Calculated properties

An ordered monolayer of the alcohol C18H38O (R-OH → RO* + ½ H2, R = octadecyl) on unmodified tantalum (110) (3.72 molecules per nm², 2 per cell) was studied in r2SCAN+rVV10 on rev-vdW-DF2 geometries (remark: this kind of calculation missed its lab check; such changes were mostly too negative), where its work-function modification Δϕ due to the coating equals -2.27 eV. Within TASK, interstitial O near the interface of Al2O3 on cation-terminated In0.5Ga0.5As(001) (0.8 Å into the In0.5Ga0.5As from interface 2, the lower cation-terminated (001) face of In0.5Ga0.5As against Al2O3, bonded to 1 As + 1 In at charge 0, bonded to 1 Ga + 2 In at charge -2) (remark: one site in one model; the same calculation in HSE06 missed its lab check) is found to have a spacing of the (q/q−1) and (q+1/q) charge transition levels, U_eff = ε(q/q−1) − ε(q+1/q), at q = -1 of -1.82 eV. Within PBEsol at r2SCAN's lattice, P at the N position complexed with a Ga vacancy (PN–VGa) in GaN (charge -3, Cs symmetry, local vibrational mode: the 3rd highest of 3, in a phonon gap) (remark: its lab check passed, but had no case like this) is found to have a wave number within the harmonic approximation of 382 cm^-1. Within r2SCAN with a full core hole, an O atom (neighbours Zn at 1.93 Å (which has 5 O), Ga at 1.94 Å (3 O), Zn at 2.10 Å (4 O), Zn at 2.10 Å (4 O); 3.27 Å from the defect) at an O vacancy (charge 0; the missing O was bonded to 2 Ga and 2 Zn; nearest metals Zn at 1.5 Å, Ga at 1.5 Å, Zn at 2.3 Å, Ga at 2.3 Å and Ga at 3.5 Å) in amorphous In-Ga-Zn-O (In:Ga:Zn = 1:3:2) (1 eV broadening, energy scale calibrated to ZnO's measured peak) (remark: such values missed their lab check; a learned potential made the glass) is found to have an E$_{onset}$ (O K-edge, σ = 0.25 Mb) of 532.13 eV, an O K-edge XAS centroid (528–548 eV) of 538.63 eV, a photon energy of the 1st of 2 absorption maxima at the oxygen K edge of 535.0 eV and an absorption peak position E$_{peak}$ at the O K edge (peak 2 of 2) of 544.2 eV. B at the Al position complexed with Zr at the Al position (BAl–ZrAl) in AlN (in its lowest form at each charge) was studied in HSE06 hybrid DFT (remark: not checked against measurements), where its (+1/0) thermodynamic transition level above the valence band edge equals 4.33 eV, its pressure derivative of the (+1/0) level position above the valence-band maximum equals 6 meV/GPa and its shift per unit pressure of the (+1/0) trap depth measured from the conduction band edge, E$_C$ − E$_T$ equals 37 meV/GPa. Within PBE0-D3(BJ)//ωB97X-D3(BJ), the oxidative addition reaction Rh(CH$_2$CHCH$_2$)(CO)$_2$ + CH$_3$OH → RhH(CH$_2$CHCH$_2$)(CH$_3$O)(CO)$_2$ in the gas phase (remark: the same calculation in ωB97M-V missed its lab check on activation energies) is found to have an enthalpy of activation at 298 K (singlet pathway, from separated reactants) of 165.8 kJ/mol. the aqueous conversion of [Y(C2H6O7P2)(H2O)7]⁺ (capped square antiprismatic, singlet, ligand bound by 2 phosphoryl O, protonated at alcohol O and phosphoryl O ×2) to [Y(C2H6O7P2)(H2O)6]⁺ (square antiprismatic, singlet, ligand bound by 2 phosphoryl O, protonated at alcohol O and phosphoryl O ×2) (balanced by liquid water; ligand, in any protonation state: 1-hydroxyethane-1,1-diphosphonate) was studied in r2SCAN-D4/SMD//B3LYP-D4 with no outer waters (remark: not checked against measurements), where its change in standard Gibbs free energy at 25 °C equals -10.5 kJ/mol. Within r2SCAN+rVV10 on rescaled r2SCAN geometries, N at an interstitial site (N$_{i}$) in IrO$_2$ (space group P4$_2$/mnm) (most stable site, N takes a site of O and pushes that atom out, N next to 1 O, host O displaced off the lattice sites, N taken from NH3 with release of H2) (remark: not checked against measurements) is found to have a solution energy E$_{sol}$ excluding zero-point energy of 4.90 eV and a solution energy including r2SCAN zero-point energy of 4.52 eV. Within r2SCAN meta-GGA, a regular Si-O bond near the HfSiO$_4$/Si(001) interface (0.1 Å into the Si from interface 1, the upper (001) face of Si against HfSiO4, total charge 0, reaction: Si-O + HF → Si-F + H-O) (remark: one path at one site in one model; not checked against measurements) is found to have an E$_a$ (forward) of 1.62 eV. Within rev-vdW-DF2, the reaction Ni(EtCp)2* → Ni(cyclo[C(CHCH3)CHCHCHCH])(EtCp)* + H* on Ni/Si-terminated NiSi(010) (axes b < a < c) is found to have a d$_{TS}$(C-H), breaking bond of 1.94 Å, a transition-state imaginary-mode wavenumber with immobile slab atoms, sign dropped of 121 cm^-1, a q$_{Bader}$(ads) at the TS of -1.41 e and a ΔZPE‡ (forward) of -0.17 eV. carbon in place of oxygen plus added hydrogen close to where amorphous Al$_2$O$_3$ meets the (001) surface of bixbyite-phase In$_2$O$_3$ (6.2 Å into the bixbyite In2O3 from interface 1) was studied in HISS (remark: one site in one model; includes a wider rearrangement of the stack; an unsure charge correction; its depth differs with its charge; the passivant doesn't stay bonded at the defect; not checked against measurements), where its passivation reaction energy E$_r$ w.r.t. molecular H$_2$, with the Fermi level midway between the VBM and CBM of In$_2$O$_3$ in the bixbyite structure (negative values exothermic) equals -0.49 eV. A C atom (in C8H13Pt; bonded to 3 H and C) of the adsorbed product of the step Pt(MeCp)Me3 → Pt(MeCp)Me2* + Me* on bare Cu(111) (coverage 1.14 per nm²) was studied in r2SCAN on r2SCAN+rVV10 geometries (remark: the product may have lower forms; the hole is probably overscreened in this small cell; a charge-transfer final state, so the main line may lie higher), where its final-state Bader charge of C, including the core-hole charge equals -1.12 e and its change in adsorbate Bader electron population from the ground state to the core-hole state (overestimates electron transfer) equals 0.61. The ligand transfer O* + SO2Cl2 → O-SO2Cl* + Cl*, which hands Cl to a top Al atom (originally bonded to 3 O) on α-Al$_2$O$_3$ (0001), clean surface (1.37 nm² cell) was studied in RPBE//r2SCAN+rVV10 (remark: not checked against measurements; includes a rearrangement of the surface), where its reaction energy ΔE$_r$ from the isolated reactants to the product equals -1.87 eV. A Si dangling bond (backed by three Si, a centre of the Pb family) with P in place of the Si near the interface of SiO$_2$ on a Si(110) substrate (0.8 Å into the Si from interface 2) was studied in HSE06 hybrid DFT (remark: one site in one model; shallow levels aren't counted), where its equilibrium charge state for any Fermi level position in the Si gap equals 0.00 e. Hf at the Si position complexed with Zr at the Si position (HfSi–ZrSi) in quartz (SiO$_2$) (space group P3$_2$21) (charge -1, spin 1/2, about C1 symmetry, nucleus: Zr with 4 O at 1.97 to 2.00 Å, part of the defect and with the most spin) was studied in PBEsol on HSE06 geometries (remark: not checked against measurements; a lower, rearranged state exists; the sign means little, as η is near 1), where its C$_Q$(⁹¹Zr) equals 54.5 MHz. tetragonal (P42/nmc) ZrO2 with Se on 3.12% of the anion sites (stress-free, Zr32O62Se2 cell) was studied in r2SCAN+rVV10 (remark: this method missed its lab check; the tetragonal cell is distorted, and is tetragonal only on average; the cell is held, and may deform if free), where its average low-frequency dielectric constant at constant strain equals 49.4, its smallest eigenvalue of the static ε$_r$ tensor at zero strain change equals 20.9, its ε$_2$^S (static, ε$_1$^S ≤ ε$_2$^S ≤ ε$_3$^S, principal values) equals 49.5 and its largest eigenvalue of the static dielectric tensor at fixed strain equals 77.8. TMSCl on clean GaSb(110) (coverage 0.63 per nm², intact) was studied in r2SCAN+rVV10, where its surface distortion energy equals 0.04 eV, its adsorbate deformation energy equals 0.04 eV, its interaction energy of the deformed adsorbate and surface equals -0.64 eV and its dispersion component of the adsorption energy from the nonlocal correlation functional equals -0.31 eV. a freestanding HfO$_2$ membrane with (100) faces and 6 cation layers, derived from the antipolar orthorhombic Pbca polymorph (indexed on a 10.0 × 5.2 × 5.0 Å cell, with 2 H2O taken up on each face per 26 Å² cell) was studied in HSE06 on r2SCAN+rVV10 geometries (remark: the same calculation in r2SCAN+rVV10 missed its lab check; the bare film is only metastable), where its adsorption energy per H$_2$O relative to the bare film (negative if favorable) equals -1.631 eV. A surface Zn atom (bonded to 3 O, and to C of the adsorbate; 1.0 Å below the adsorbate-free surface's top heavy atom) beside reacted ZnEt2 (split into C2H5Zn (on O) and C2H5 (on Zn)) on ZnO(0001) (wurtzite, hydroxylated, 5.6 bridging OH/nm²) (coverage 0.92 per nm²) was studied in HSE06 ΔSCF on r2SCAN+rVV10 geometries (remark: its lab check passed, but had no case like this; the slab has an unscreened polarization field; the slab's own field lowers the top's lines by roughly 0.2 eV against the substrate's; other products may be lower), where its XPS chemical shift of Zn 2p3/2 from the substrate component equals -0.07 eV. Cu at the Zr position (CuZr) in monoclinic ZrO$_2$ (net spin 3 μB at charge +2 and 2 μB at charge +1) was studied in DD-r2SCAN (remark: the same atoms are lower as another defect; the spin is unsure), where its configuration coordinate displacement ΔQ for the +2/+1 transition equals 2.67 amu^½ Å and its largest atom displacement on changing charge state, +2/+1 equals 0.16 Å. the gas-phase dissociative ionization e⁻ + SbH2(OtBu) → SbH2 + OtBu⁺ (rearranged) + 2 e⁻ was studied in ωB97M-V//ωB97X-D3(BJ) (remark: not checked against measurements), where its thermochemical threshold E$_{th}$(0 K) equals 8.52 eV. Within r2SCAN meta-GGA, a substitutional S impurity complexed with N at an interstitial site (S$_{Si}$–N$_{i}$) in Si (charge 0, Cs symmetry, local vibrational mode: the 3rd highest of 3) (remark: may depend on the cell's size and k-points) is found to have a fractional contribution to the mode kinetic energy from a Si neighbour 1.77 Å away from the N of the defect of 0.53, a fractional contribution to the mode kinetic energy from a Si neighbour 1.74 Å away from the N of the defect of 0.18, a fractional contribution to the mode kinetic energy from a Si neighbour 1.71 Å away from the N of the defect of 0.12 and a fraction of the mode's kinetic energy localized on the defect's N atom of 0.10. Within G0W0@ωB97X-D3(BJ)//ωB97X-D3(BJ), gaseous Fe(OH)2 (name: dihydroxoiron) (remark: not checked against measurements) is found to have an ionisation energy of occupied level 7, counted from the highest, degenerate levels grouped of 12.1 eV, an ionisation energy of occupied level 8, counted from the highest, degenerate levels grouped of 12.6 eV, an ionisation energy of occupied level 9, counted from the highest, degenerate levels grouped of 13.0 eV, an ionisation energy of occupied level 10, counted from the highest, degenerate levels grouped of 13.9 eV, an ionisation energy of occupied level 11, counted from the highest, degenerate levels grouped of 14.2 eV and an ionisation energy of occupied level 12, counted from the highest, degenerate levels grouped of 15.8 eV. Within RPBE, C at an interstitial site complexed with an Al vacancy (C$_{i}$–V$_{Al}$) in YAl$_3$ (space group P6$_3$/mmc) (remark: not checked against measurements; probably only metastable against splitting into two defects) is found to have a relative formation energy of C (most stable site = 0) under extreme Al-rich conditions, at which a native defect forms at no energy cost of 2.07 eV, a relative formation energy of C (most stable site = 0) under extreme Y-rich conditions, at which a native defect forms at no energy cost of 1.04 eV and a formation energy relative to the most stable C site, at the midpoint of the chemical potential range of 1.55 eV.